DFT results

formula  space group  method  lowest optical phonon at the zone centre (negative if imaginary) [cm⁻¹]
W4Ti3  Fmmm, #69  EAM (force field)  22.71